formula	symmetry	functional	result
Na3Bi2NpTe6	C2/m	r2SCAN+rVV10	average QTAIM atomic volume of Na 10.3 Å^3; average QTAIM atomic volume of Bi 26.2 Å^3; average QTAIM atomic volume of Np 24.0 Å^3; average QTAIM atomic volume of Te 47.1 Å^3
molybdenum chromium silicide Mo₅CrSi₂	P-4m2, No. 115	DFT (r2SCAN)	average QTAIM atomic volume of Mo 14.6 Å^3; average QTAIM atomic volume of Cr 10.9 Å^3; average QTAIM atomic volume of Si 14.6 Å^3
ScTa₃Fe₈ intermetallic	R3m, No. 160	DFT (r2SCAN)	average QTAIM atomic volume of Sc 10.0 Å^3; average QTAIM atomic volume of Ta 15.9 Å^3; average QTAIM atomic volume of Fe 13.2 Å^3
YNiGaAl₃ intermetallic	Cmcm, No. 63	DFT (r2SCAN)	average QTAIM atomic volume of Y 15.7 Å^3; average QTAIM atomic volume of Ni 24.8 Å^3; average QTAIM atomic volume of Ga 20.8 Å^3; average QTAIM atomic volume of Al 13.5 Å^3
Ag₅S₂F₂	C2/m, No. 12	DFT (r2SCAN)	average QTAIM atomic volume of Ag 19.1 Å^3; average QTAIM atomic volume of S 20.8 Å^3; average QTAIM atomic volume of F 12.8 Å^3
Y2InPb3	Cmmm	DFT (r2SCAN)	average QTAIM atomic volume of Y 18.2 Å^3; average QTAIM atomic volume of In 27.7 Å^3; average QTAIM atomic volume of Pb 33.7 Å^3
MgHfPd₂Bi₂ intermetallic	I-42d, No. 122	DFT (r2SCAN)	average QTAIM atomic volume of Mg 6.9 Å^3; average QTAIM atomic volume of Hf 16.1 Å^3; average QTAIM atomic volume of Pd 24.7 Å^3; average QTAIM atomic volume of Bi 31.3 Å^3
Na₂H₂Te	C2/c, No. 15	DFT (r2SCAN)	average QTAIM atomic volume of Na 10.9 Å^3; average QTAIM atomic volume of H 8.7 Å^3; average QTAIM atomic volume of Te 61.0 Å^3
Sc₃Cu₂Au intermetallic	P-3m1, No. 164	DFT (r2SCAN)	average QTAIM atomic volume of Sc 11.4 Å^3; average QTAIM atomic volume of Cu 21.8 Å^3; average QTAIM atomic volume of Au 29.3 Å^3
Na3FeSn3S8	R-3m	DFT (r2SCAN)	average QTAIM atomic volume of Na 9.6 Å^3; average QTAIM atomic volume of Fe 10.6 Å^3; average QTAIM atomic volume of Sn 15.8 Å^3; average QTAIM atomic volume of S 30.0 Å^3
ordered GaAs₀.₂₅P₀.₇₅	P-43m, No. 215	DFT (r2SCAN)	average QTAIM atomic volume of Ga 15.2 Å^3; average QTAIM atomic volume of As 27.7 Å^3; average QTAIM atomic volume of P 26.1 Å^3
K₂Mg[B₆O₇(OH)₆]₂·4H₂O	P-1, No. 2	DFT (r2SCAN)	average QTAIM atomic volume of K 21.0 Å^3; average QTAIM atomic volume of Mg 4.7 Å^3; average QTAIM atomic volume of H 1.7 Å^3; average QTAIM atomic volume of B 1.4 Å^3; average QTAIM atomic volume of O 16.2 Å^3
SrPdSn₆ intermetallic	Amm2, No. 38	DFT (r2SCAN)	average QTAIM atomic volume of Sr 20.5 Å^3; average QTAIM atomic volume of Pd 21.6 Å^3; average QTAIM atomic volume of Sn 28.8 Å^3
V₂CrZn intermetallic	P4/mmm, No. 123	DFT (r2SCAN)	average QTAIM atomic volume of V 11.4 Å^3; average QTAIM atomic volume of Cr 13.3 Å^3; average QTAIM atomic volume of Zn 15.6 Å^3
Ca₅Pt₂Sn₅ intermetallic	C2/m, No. 12	DFT (r2SCAN)	average QTAIM atomic volume of Ca 14.8 Å^3; average QTAIM atomic volume of Pt 30.4 Å^3; average QTAIM atomic volume of Sn 34.8 Å^3
CaSn₃ intermetallic	P4mm, No. 99	DFT (r2SCAN)	average QTAIM atomic volume of Ca 14.6 Å^3; average QTAIM atomic volume of Sn 31.1 Å^3
La₁₅Mg₄Al intermetallic	P4/mmm, No. 123	DFT (r2SCAN)	average QTAIM atomic volume of La 33.8 Å^3; average QTAIM atomic volume of Mg 30.5 Å^3; average QTAIM atomic volume of Al 38.2 Å^3
anti-ThCr2Si2-type La₂BiO₂	-	DFT (r2SCAN)	average QTAIM atomic volume of La 21.2 Å^3; average QTAIM atomic volume of Bi 48.3 Å^3; average QTAIM atomic volume of O 13.9 Å^3
CsPrS2	R-3m	r2SCAN+rVV10	average QTAIM atomic volume of Cs 36.9 Å^3; average QTAIM atomic volume of Pr 20.2 Å^3; average QTAIM atomic volume of S 34.3 Å^3
hafnium ruthenium gallium boride Hf₂Ru₅GaB₂	P4/mbm, No. 127	DFT (r2SCAN)	average QTAIM atomic volume of Hf 12.1 Å^3; average QTAIM atomic volume of Ru 16.1 Å^3; average QTAIM atomic volume of Ga 12.0 Å^3; average QTAIM atomic volume of B 7.6 Å^3
ZrTa	P4/nmm	DFT (r2SCAN)	average QTAIM atomic volume of Zr 19.5 Å^3; average QTAIM atomic volume of Ta 21.6 Å^3
Ca2MoNi3P4	P-4m2	DFT (r2SCAN)	average QTAIM atomic volume of Ca 12.2 Å^3; average QTAIM atomic volume of Mo 16.0 Å^3; average QTAIM atomic volume of Ni 12.7 Å^3; average QTAIM atomic volume of P 17.9 Å^3
K₂PdI₂Br₂	Pmm2, No. 25	r2SCAN+rVV10	average QTAIM atomic volume of K 21.8 Å^3; average QTAIM atomic volume of Pd 24.2 Å^3; average QTAIM atomic volume of I 47.4 Å^3; average QTAIM atomic volume of Br 38.7 Å^3
titanium tantalum boride Ti₄TaB₆	Cmmm, No. 65	DFT (r2SCAN)	average QTAIM atomic volume of Ti 9.7 Å^3; average QTAIM atomic volume of Ta 11.4 Å^3; average QTAIM atomic volume of B 10.2 Å^3
calcium gallium bismuth antimonide Ca₂GaBiSb	Pmmn, No. 59	r2SCAN+rVV10	average QTAIM atomic volume of Ca 15.4 Å^3; average QTAIM atomic volume of Ga 26.4 Å^3; average QTAIM atomic volume of Bi 40.2 Å^3; average QTAIM atomic volume of Sb 44.9 Å^3
SrPdZnGa intermetallic	R3m, No. 160	DFT (r2SCAN)	average QTAIM atomic volume of Sr 21.5 Å^3; average QTAIM atomic volume of Pd 26.0 Å^3; average QTAIM atomic volume of Zn 18.3 Å^3; average QTAIM atomic volume of Ga 25.3 Å^3
NbFeRhZn intermetallic	F-43m, No. 216	DFT (r2SCAN)	average QTAIM atomic volume of Nb 13.4 Å^3; average QTAIM atomic volume of Fe 12.9 Å^3; average QTAIM atomic volume of Rh 18.0 Å^3; average QTAIM atomic volume of Zn 12.1 Å^3
Mg₄RhPt₃ intermetallic	P4/mmm, No. 123	DFT (r2SCAN)	average QTAIM atomic volume of Mg 5.0 Å^3; average QTAIM atomic volume of Rh 24.1 Å^3; average QTAIM atomic volume of Pt 25.8 Å^3
NiCu₂Al₂ intermetallic	C2/c, No. 15	DFT (r2SCAN)	average QTAIM atomic volume of Ni 16.9 Å^3; average QTAIM atomic volume of Cu 14.7 Å^3; average QTAIM atomic volume of Al 7.4 Å^3
Hf3Cu2Al7	R-3m	DFT (r2SCAN)	average QTAIM atomic volume of Hf 17.2 Å^3; average QTAIM atomic volume of Cu 23.3 Å^3; average QTAIM atomic volume of Al 13.5 Å^3
CaAg₂GeSe₄	I222, No. 23	r2SCAN+rVV10	average QTAIM atomic volume of Ag 21.8 Å^3; average QTAIM atomic volume of Ca 15.3 Å^3; average QTAIM atomic volume of Ge 14.7 Å^3; average QTAIM atomic volume of Se 30.3 Å^3
Ta₄Mn₅Al intermetallic	P4/mmm, No. 123	DFT (r2SCAN)	average QTAIM atomic volume of Ta 15.1 Å^3; average QTAIM atomic volume of Mn 14.3 Å^3; average QTAIM atomic volume of Al 13.1 Å^3